- dissociation of AlH(CH<sub>3</sub>)<sub>2</sub>* into Al(CH<sub>3</sub>)<sub>2</sub>* and H* on the Al-terminated θ-CuAl<sub>2</sub>(001) surface precovered with 9.6 Cl atoms/nm², surface cell area 1.46 nm²: rev-vdW-DF2 (remark: the layer has a lower arrangement that the search missed; the surface itself rearranges; the layer rearranges into a higher form than its reference, and a lower one may exist; may include a further rebuilding of the surface) Al-H distance in the transition state (breaking bond) 2.16 Å, magnitude of the transition state's imaginary frequency (rigid slab) 67 cm-1, net Bader charge on the adsorbate in the transition state 0.15 e, zero-point correction to the forward barrier -0.02 eV